Computed values

1. alpha-alumina [No. 167], defect pair of a substitutional Ge impurity at the Al site and a vacant Al site, charge +1, spin 3/2, about C3 symmetry, nucleus: Al with 6 O at 1.79 to 2.04 Å, 1.94 Å from the atom with the most spin, mean of 3 alike: PBEsol on HSE06 geometries (remark: a state with opposed spins is lower; the ground state is unsure; the isotropic part lacks core polarization) ²⁷Al isotropic hyperfine coupling constant -5.34 MHz, axial hyperfine coupling constant b of ²⁷Al with A∥ = a + 2b 0.33 MHz
2. 2H-aluminum nitride, substitutional P impurity at the N site, charge +1, spin 1/2, about C3v symmetry, nucleus: Al with 4 N at 1.88 to 1.90 Å, 3.63 Å from the atom with the most spin, mean of 6 alike: PBEsol on HSE06 geometries (remark: the isotropic part lacks core polarization) ²⁷Al isotropic hyperfine coupling constant -1.89 MHz, axial hyperfine coupling constant b of ²⁷Al with A∥ = a + 2b 0.27 MHz